Compound & Case & Method & Remark & Isotropic ⁶⁷Zn hyperfine coupling [MHz] & Principal ⁶⁷Zn hyperfine value (smallest in size) [MHz] & Principal ⁶⁷Zn hyperfine value (middle in size) [MHz] & Principal ⁶⁷Zn hyperfine value (largest in size) [MHz] \\
\hline
amorphous Ga-Zn mixed oxide with a molar Ga-to-Zn ratio of 1:2 & Zn atom (neighbours O at 1.87, 1.89 and 1.97 Å; nearest metal Zn at 2.87 Å; 1.81 Å from the defect) at an O vacancy (charge +1; the missing O was bonded to 1 Ga and 3 Zn; nearest metals Ga at 1.7 Å, Zn at 1.8 Å, Zn at 2.6 Å, Zn at 2.6 Å and Zn at 3.5 Å) & HSE06 on r²SCAN geometries & not checked against measurements; a learned potential made the glass; the isotropic part lacks core polarization; this form is never the stable one in HSE06 & 46.6 & 37.7 & 41.3 & 60.8 \\
low-density a-InGaZnO$_4$ model with ρ = 5.53 g·cm⁻³ & Zn atom (neighbours O at 1.88 and 1.98 Å; H at 1.60 Å; nearest metal In at 2.74 Å; 1.6 Å from the defect) at an O vacancy holding one H (charge 0; as H on metal; the missing O was bonded to 2 In, 1 Ga and 1 Zn; nearest metals Zn at 1.6 Å, In at 2.1 Å, In at 2.7 Å, Ga at 3.2 Å and Zn at 3.5 Å) & LAK on r²SCAN geometries & not checked against measurements; a learned potential made the glass; the isotropic part lacks core polarization; this form is never the stable one in HSE06 & -72.1 & -60.1 & -71.6 & -84.7 \\